First-principles data

Within r²SCAN+rVV10, Sb3SeBr4Cl3 in P3m1 is found to have an energy cost of exfoliation per unit area (ΔE<sub>exf</sub>) of 11.3 meV/Å², an E<sub>exfol</sub>/atom of 56 meV per atom and a vacuum level shift ΔE<sub>vac</sub> across the layer of 0.29 eV.
Within r²SCAN+rVV10, scandium thiophosphate in P-1, no. 2 is found to have an energy cost of exfoliation per unit area (ΔE<sub>exf</sub>) of 15.0 meV/Å², an E<sub>exfol</sub>/atom of 49 meV per atom, a single-layer ionization energy (IE) of 6.78 eV and an E<sub>vac</sub> − E<sub>CBM</sub> (monolayer) of 4.54 eV.
Within r²SCAN+rVV10, C<sub>6</sub>H<sub>8</sub>ClCuN<sub>2</sub> in C2/c, no. 15 is found to have an energy cost of exfoliation per unit area (ΔE<sub>exf</sub>) of 15.8 meV/Å², an E<sub>exfol</sub>/atom of 19 meV per atom, a single-layer ionization energy (IE) of 3.85 eV, an E<sub>vac</sub> − E<sub>CBM</sub> (monolayer) of 2.36 eV and a vertical distance between the top and bottom atoms of a layer of 8.66 Å.
Within r²SCAN+rVV10, Ba2SrZn2Ge2 in R-3m is found to have an energy cost of exfoliation per unit area (ΔE<sub>exf</sub>) of 40.9 meV/Å², an E<sub>exfol</sub>/atom of 96 meV per atom, an E<sub>exf</sub> (lower-energy stacking) of 41.2 meV/Å² and a single-layer work function Φ of 2.77 eV.
Within r²SCAN+rVV10, Pt<sub>3</sub>PdSe<sub>8</sub> in R-3m, no. 166 is found to have an energy cost of exfoliation per unit area (ΔE<sub>exf</sub>) of 20.3 meV/Å², an E<sub>exfol</sub>/atom of 80 meV per atom and an E<sub>exf</sub> (lower-energy stacking) of 23.1 meV/Å².
AuTlBr<sub>6</sub> in P-1, no. 2 was studied in r²SCAN+rVV10, where its energy cost of exfoliation per unit area (ΔE<sub>exf</sub>) equals 13.4 meV/Å², its E<sub>exfol</sub>/atom equals 72 meV per atom and its single-layer ionization energy (IE) equals 7.15 eV.
Within r²SCAN+rVV10, PuHg<sub>2</sub>TlBr<sub>8</sub> in P-1, no. 2 is found to have an energy cost of exfoliation per unit area (ΔE<sub>exf</sub>) of 12.8 meV/Å², an E<sub>exfol</sub>/atom of 70 meV per atom and a single-layer ionization energy (IE) of 5.82 eV.
Ca3Fe2O5Br2 in I4/mmm was studied in r²SCAN+U+rVV10, where its energy cost of exfoliation per unit area (ΔE<sub>exf</sub>) equals 18.4 meV/Å², its E<sub>exfol</sub>/atom equals 23 meV per atom, its single-layer ionization energy (IE) equals 6.52 eV and its E<sub>vac</sub> − E<sub>CBM</sub> (monolayer) equals 3.86 eV.
Within r²SCAN+rVV10, PtRhBa<sub>2</sub> in R3m, no. 160 is found to have an energy cost of exfoliation per unit area (ΔE<sub>exf</sub>) of 32.9 meV/Å², an E<sub>exfol</sub>/atom of 142 meV per atom, a N(E<sub>F</sub>) of the monolayer of 0.51 per eV per atom, a single-layer work function Φ of 2.73 eV and a net magnetic moment of the monolayer of 0.50 μB per formula unit.
MnPSe<sub>4</sub> in C2/m, no. 12 was studied in r²SCAN+rVV10, where its energy cost of exfoliation per unit area (ΔE<sub>exf</sub>) equals 20.4 meV/Å², its E<sub>exfol</sub>/atom equals 72 meV per atom, its N(E<sub>F</sub>) of the monolayer equals 0.24 per eV per atom, its single-layer work function Φ equals 5.23 eV and its net magnetic moment of the monolayer equals 2.34 μB per formula unit.
Within r²SCAN+rVV10, In<sub>2</sub>SiSeS<sub>2</sub> in P-1, no. 2 is found to have an energy cost of exfoliation per unit area (ΔE<sub>exf</sub>) of 23.4 meV/Å², an E<sub>exfol</sub>/atom of 102 meV per atom, a single-layer ionization energy (IE) of 5.29 eV and an E<sub>vac</sub> − E<sub>CBM</sub> (monolayer) of 2.93 eV.
manganese(IV) sulfate in C2/m, no. 12 was studied in r²SCAN+U+rVV10, where its energy cost of exfoliation per unit area (ΔE<sub>exf</sub>) equals 16.1 meV/Å², its E<sub>exfol</sub>/atom equals 29 meV per atom, its vertical distance between the top and bottom atoms of a layer equals 5.54 Å, its repeat distance per layer in the bulk equals 6.43 Å and its closest atomic contact between neighboring layers equals 2.81 Å.
Ta<sub>3</sub>SCl<sub>7</sub> in Cm, no. 8 was studied in r²SCAN+rVV10, where its energy cost of exfoliation per unit area (ΔE<sub>exf</sub>) equals 16.5 meV/Å², its E<sub>exfol</sub>/atom equals 60 meV per atom, its vacuum level shift ΔE<sub>vac</sub> across the layer equals 0.90 eV, its vertical distance between the top and bottom atoms of a layer equals 3.35 Å and its single-layer strain on separation from the parent crystal equals 0.0 %.
Within r²SCAN+rVV10, BaCaN in R3m is found to have an energy cost of exfoliation per unit area (ΔE<sub>exf</sub>) of 65.0 meV/Å², an E<sub>exfol</sub>/atom of 265 meV per atom, a N(E<sub>F</sub>) of the monolayer of 1.17 per eV per atom, a vacuum level shift ΔE<sub>vac</sub> across the layer of 0.34 eV and a vertical distance between the top and bottom atoms of a layer of 2.76 Å.
Within r²SCAN+rVV10, LiPaBr4 in C2/m is found to have an energy cost of exfoliation per unit area (ΔE<sub>exf</sub>) of 11.7 meV/Å², an E<sub>exfol</sub>/atom of 53 meV per atom and an E<sub>exf</sub> (lower-energy stacking) of 11.9 meV/Å².
Within r²SCAN+rVV10, IrTiTe<sub>4</sub> in P2/m, no. 10 is found to have an energy cost of exfoliation per unit area (ΔE<sub>exf</sub>) of 20.7 meV/Å², an E<sub>exfol</sub>/atom of 82 meV per atom, an E<sub>exf</sub> (lower-energy stacking) of 21.9 meV/Å², a N(E<sub>F</sub>) of the monolayer of 0.45 per eV per atom and a single-layer work function Φ of 4.84 eV.
Within r²SCAN+rVV10, Ca2I3Cl in C2/m is found to have an energy cost of exfoliation per unit area (ΔE<sub>exf</sub>) of 8.1 meV/Å², an E<sub>exfol</sub>/atom of 45 meV per atom, a single-layer ionization energy (IE) of 7.04 eV and an E<sub>vac</sub> − E<sub>CBM</sub> (monolayer) of 2.63 eV.
Within r²SCAN+rVV10, LiInCl4 in C2/m is found to have an energy cost of exfoliation per unit area (ΔE<sub>exf</sub>) of 11.1 meV/Å², an E<sub>exfol</sub>/atom of 43 meV per atom, an E<sub>exf</sub> (lower-energy stacking) of 11.3 meV/Å² and a single-layer ionization energy (IE) of 8.40 eV.
zinc phosphorus trisulfide in C2/m, no. 12 was studied in r²SCAN+rVV10, where its energy cost of exfoliation per unit area (ΔE<sub>exf</sub>) equals 16.6 meV/Å², its E<sub>exfol</sub>/atom equals 51 meV per atom, its single-layer ionization energy (IE) equals 6.34 eV and its E<sub>vac</sub> − E<sub>CBM</sub> (monolayer) equals 3.63 eV.
Within r²SCAN+rVV10, CaSbTe<sub>2</sub>F in P4/nmm, no. 129 is found to have an energy cost of exfoliation per unit area (ΔE<sub>exf</sub>) of 27.9 meV/Å², an E<sub>exfol</sub>/atom of 49 meV per atom, a single-layer work function Φ of 4.67 eV, a vertical distance between the top and bottom atoms of a layer of 12.10 Å and a single-layer strain on separation from the parent crystal of -0.3 %.
platinum disulfide in P-3m1, no. 164 was studied in r²SCAN+rVV10, where its energy cost of exfoliation per unit area (ΔE<sub>exf</sub>) equals 21.8 meV/Å², its E<sub>exfol</sub>/atom equals 80 meV per atom and its single-layer ionization energy (IE) equals 6.68 eV.
Cu<sub>2</sub>Ca<sub>3</sub>Ge<sub>2</sub>P<sub>4</sub> in P-3m1, no. 164 was studied in r²SCAN+rVV10, where its energy cost of exfoliation per unit area (ΔE<sub>exf</sub>) equals 26.8 meV/Å², its E<sub>exfol</sub>/atom equals 32 meV per atom, its E<sub>exf</sub> (lower-energy stacking) equals 52.3 meV/Å², its N(E<sub>F</sub>) of the monolayer equals 0.06 per eV per atom and its valence–conduction band overlap in the monolayer equals 0.06 eV.
PaICl in C2/m, no. 12 was studied in r²SCAN+rVV10, where its energy cost of exfoliation per unit area (ΔE<sub>exf</sub>) equals 17.4 meV/Å², its E<sub>exfol</sub>/atom equals 67 meV per atom and its single-layer ionization energy (IE) equals 4.35 eV.
Within r²SCAN+rVV10, ZnLaAsSe in R-3m, no. 166 is found to have an energy cost of exfoliation per unit area (ΔE<sub>exf</sub>) of 16.2 meV/Å², an E<sub>exfol</sub>/atom of 33 meV per atom, a single-layer ionization energy (IE) of 6.49 eV, an E<sub>vac</sub> − E<sub>CBM</sub> (monolayer) of 5.87 eV and a vertical distance between the top and bottom atoms of a layer of 10.22 Å.
Within r²SCAN+rVV10, TeSe<sub>2</sub> in R-3m, no. 166 is found to have an energy cost of exfoliation per unit area (ΔE<sub>exf</sub>) of 12.3 meV/Å², an E<sub>exfol</sub>/atom of 55 meV per atom and an E<sub>exf</sub> (lower-energy stacking) of 20.7 meV/Å².
CrBrCl2 in C2/m was studied in r²SCAN+U+rVV10, where its energy cost of exfoliation per unit area (ΔE<sub>exf</sub>) equals 13.3 meV/Å², its E<sub>exfol</sub>/atom equals 54 meV per atom, its single-layer ionization energy (IE) equals 7.39 eV and its E<sub>vac</sub> − E<sub>CBM</sub> (monolayer) equals 4.88 eV.
Na2Tl2OBr2 in I4/mmm was studied in r²SCAN+rVV10, where its energy cost of exfoliation per unit area (ΔE<sub>exf</sub>) equals 11.3 meV/Å², its E<sub>exfol</sub>/atom equals 36 meV per atom and its E<sub>exf</sub> (lower-energy stacking) equals 19.3 meV/Å².
BiNO<sub>6</sub>Se in C2/c, no. 15 was studied in r²SCAN+rVV10, where its energy cost of exfoliation per unit area (ΔE<sub>exf</sub>) equals 25.5 meV/Å², its E<sub>exfol</sub>/atom equals 49 meV per atom and its single-layer ionization energy (IE) equals 7.56 eV.
AuSr<sub>2</sub>Ba in Cmcm, no. 63 was studied in r²SCAN+rVV10, where its energy cost of exfoliation per unit area (ΔE<sub>exf</sub>) equals 46.9 meV/Å², its E<sub>exfol</sub>/atom equals 273 meV per atom, its N(E<sub>F</sub>) of the monolayer equals 1.13 per eV per atom, its single-layer work function Φ equals 2.70 eV and its vertical distance between the top and bottom atoms of a layer equals 4.84 Å.
V<sub>2</sub>NiSe<sub>6</sub> in C2/m, no. 12 was studied in r²SCAN+rVV10, where its energy cost of exfoliation per unit area (ΔE<sub>exf</sub>) equals 23.9 meV/Å², its E<sub>exfol</sub>/atom equals 78 meV per atom, its N(E<sub>F</sub>) of the monolayer equals 0.25 per eV per atom, its valence–conduction band overlap in the monolayer equals 0.50 eV and its single-layer work function Φ equals 5.30 eV.
Ba2CuZn in P63/mmc was studied in r²SCAN+rVV10, where its energy cost of exfoliation per unit area (ΔE<sub>exf</sub>) equals 33.0 meV/Å², its E<sub>exfol</sub>/atom equals 146 meV per atom, its N(E<sub>F</sub>) of the monolayer equals 0.92 per eV per atom, its single-layer work function Φ equals 2.72 eV and its vertical distance between the top and bottom atoms of a layer equals 4.10 Å.
AlCrCl6 in C2 was studied in r²SCAN+U+rVV10, where its energy cost of exfoliation per unit area (ΔE<sub>exf</sub>) equals 12.5 meV/Å², its E<sub>exfol</sub>/atom equals 48 meV per atom, its single-layer ionization energy (IE) equals 7.86 eV and its E<sub>vac</sub> − E<sub>CBM</sub> (monolayer) equals 4.88 eV.